Compound; Space group; Case; Functional; Result
Cd4SnSe5; R-3m; lattice parameters set to Cd4SnS5 values; r²SCAN; "⟨dNN⟩ 2.749 Å; ⟨dNN⟩ (Se site, 6-fold coordination) 2.766 Å"
Au2Mg; P6_3/mmc; lattice parameters set to Au2Al values; r²SCAN; "⟨dNN⟩ 2.676 Å; ⟨dNN⟩ (Mg site, 11-fold coordination) 2.838 Å"
HfFe4Al; F-43m; spin arrangement: tetrahedral; GGA-PBEsol; ⟨dNN⟩ 2.500 Å
Ti2NbCo6Ni3; R3m; under biaxial strain of +1% in the (11-20) plane, other dimensions fixed; r²SCAN; "⟨dNN⟩ 2.454 Å; shortest Ti–neighbor distance in the first coordination shell 2.495 Å; longest center-to-vertex distance in the Ti coordination polyhedron 2.632 Å"
Y2In4O9; Cm; under biaxial strain of +2% in the (001) plane, other dimensions fixed; r²SCAN; "⟨dNN⟩ 2.182 Å; shortest Y–neighbor distance in the first coordination shell 2.197 Å; longest center-to-vertex distance in the Y coordination polyhedron 2.525 Å"
Ta2W9Mo; P-3m1; +1.6% biaxial strain in the (11-20) plane, other dimensions held; r²SCAN; "⟨dNN⟩ 2.768 Å; shortest Mo–neighbor distance in the first coordination shell 2.764 Å; longest center-to-vertex distance in the Mo coordination polyhedron 2.794 Å"
Nb2PtCo3; R-3m; +2% uniaxial strain along [1-100], other dimensions held; r²SCAN; "⟨dNN⟩ 2.541 Å; shortest Nb–neighbor distance in the first coordination shell 2.790 Å; longest center-to-vertex distance in the Nb coordination polyhedron 3.072 Å"
Ta3NbRu4; I4/mmm; +1.6% strain along [110], no Poisson relaxation; r²SCAN; "⟨dNN⟩ 2.725 Å; shortest Ta–neighbor distance in the first coordination shell 2.686 Å; longest center-to-vertex distance in the Ta coordination polyhedron 3.411 Å"
KSrSiO3F; P-6m2; lattice parameters set to KSrCO3F values; GGA-PBEsol; "⟨dNN⟩ 1.956 Å; ⟨dNN⟩ (Si site, 3-fold coordination) 1.557 Å"
CaBi2O6; P-31m; under biaxial strain of +1% in the (10-10) plane, other dimensions fixed; HSE; "⟨dNN⟩ 2.140 Å; shortest Bi–neighbor distance in the first coordination shell 2.100 Å; longest center-to-vertex distance in the Bi coordination polyhedron 2.108 Å"
C7H5P; Pc; +1% strain along [010], no Poisson relaxation; HSE06+D3; "⟨dNN⟩ 1.163 Å; shortest P–neighbor distance in the first coordination shell 1.716 Å; longest center-to-vertex distance in the P coordination polyhedron 1.720 Å"
SrSbS4; P-1; +3% biaxial strain in the (001) plane, other dimensions held; r²SCAN; "⟨dNN⟩ 2.434 Å; shortest S–neighbor distance in the first coordination shell 2.078 Å; longest center-to-vertex distance in the S coordination polyhedron 2.980 Å"
PbCdSn2S4; Imma; lattice parameters set to PbCdSn2Se4 values; r²SCAN; "⟨dNN⟩ 2.957 Å; ⟨dNN⟩ (S site, 6-fold coordination) 2.993 Å"
PdFe4; C2/m; lattice parameters set to PdNi4 values; r²SCAN; "⟨dNN⟩ 2.496 Å; ⟨dNN⟩ (Fe site, 12-fold coordination) 2.534 Å"
AuGe4; P3_121; lattice parameters set to IrGe4 values; r²SCAN; "⟨dNN⟩ 2.501 Å; ⟨dNN⟩ (Au site, 8-fold coordination) 2.621 Å"
Pb2MgSi2O7; P-42_1m; lattice parameters set to Ca2MgSi2O7 values; GGA-PBEsol; "⟨dNN⟩ 1.747 Å; ⟨dNN⟩ (Pb site, 8-fold coordination) 2.617 Å"
HfV2C2; P3m1; lattice parameters set to HfTi2C2 values; GGA-PBEsol; "⟨dNN⟩ 2.113 Å; average distance from the V site to its first coordination shell 2.100 Å"
Pb5BeS3Se3; P3m1; lattice parameters set to Hg5BeS3Se3 values; r²SCAN; "⟨dNN⟩ 2.484 Å; ⟨dNN⟩ (Pb site, 4-fold coordination) 2.635 Å"
Co4Pd; I4/mmm; under biaxial strain of +1.5% in the (100) plane, other dimensions fixed; GGA-PBEsol; "⟨dNN⟩ 2.460 Å; shortest Co–neighbor distance in the first coordination shell 2.434 Å; longest center-to-vertex distance in the Co coordination polyhedron 2.661 Å"
AuCo2Sn2; Pmma; lattice parameters set to CuCo2Sn2 values; GGA-PBEsol; "⟨dNN⟩ 2.517 Å; ⟨dNN⟩ (Au site, 12-fold coordination) 2.770 Å"
CsNaBr2; P4/nmm; under biaxial strain of +1.5% in the (001) plane, other dimensions fixed; HSE; "⟨dNN⟩ 3.025 Å; shortest Na–neighbor distance in the first coordination shell 2.803 Å; longest center-to-vertex distance in the Na coordination polyhedron 2.913 Å"
HgGeBi2; I-42d; +1.6% strain along [110], no Poisson relaxation; r²SCAN; "⟨dNN⟩ 2.814 Å; shortest Ge–neighbor distance in the first coordination shell 2.781 Å; longest center-to-vertex distance in the Ge coordination polyhedron 2.787 Å"
monoclinic AgCNS; -; +6.75% shear deformation between [100] and [010]; r²SCAN; "⟨dNN⟩ 1.524 Å; shortest Ag–neighbor distance in the first coordination shell 2.101 Å; longest center-to-vertex distance in the Ag coordination polyhedron 2.139 Å"
gallium orthoniobate; C2/m; under biaxial strain of +4.5% in the (001) plane, other dimensions fixed; r²SCAN; "⟨dNN⟩ 1.920 Å; shortest Nb–neighbor distance in the first coordination shell 1.813 Å; longest center-to-vertex distance in the Nb coordination polyhedron 2.328 Å"
WTi2Al3; Amm2; +2.4% uniaxial strain along [001], other dimensions held; r²SCAN; "⟨dNN⟩ 2.752 Å; shortest W–neighbor distance in the first coordination shell 2.752 Å; longest center-to-vertex distance in the W coordination polyhedron 2.925 Å"
TaAl8; I4/mmm; lattice parameters set to CrAl8 values; GGA-PBEsol; "⟨dNN⟩ 2.777 Å; ⟨dNN⟩ (Ta site, 12-fold coordination) 2.783 Å"
Cu2HgPbS2Te2; Fmm2; lattice parameters set to Cu2HgGeS2Te2 values; r²SCAN; "⟨dNN⟩ 2.397 Å; ⟨dNN⟩ (Pb site, 4-fold coordination) 2.684 Å"
KRbCd2Ir2Cl12; C2; +2% strain along [100], no Poisson relaxation; r²SCAN; "⟨dNN⟩ 2.488 Å; shortest Rb–neighbor distance in the first coordination shell 3.239 Å; longest center-to-vertex distance in the Rb coordination polyhedron 3.303 Å"
Pb2HfZrO6; P4/mmm; lattice parameters set to Pb2HfTiO6 values; r²SCAN; "⟨dNN⟩ 2.177 Å; ⟨dNN⟩ (Zr site, 6-fold coordination) 2.022 Å"
YTiNi; Pnma; lattice parameters set to ScTiNi values; r²SCAN; "⟨dNN⟩ 2.368 Å; average distance from the Y site to its first coordination shell 2.601 Å"
BaSb4; P2_1/c; lattice parameters set to CaSb4 values; GGA-PBEsol; "⟨dNN⟩ 2.893 Å; ⟨dNN⟩ (Ba site, 6-fold coordination) 3.335 Å"
NaLi2AcBi2; P-3m1; lattice parameters set to NaLi2AcSb2 values; GGA-PBEsol; "⟨dNN⟩ 2.952 Å; ⟨dNN⟩ (Bi site, 10-fold coordination) 3.167 Å"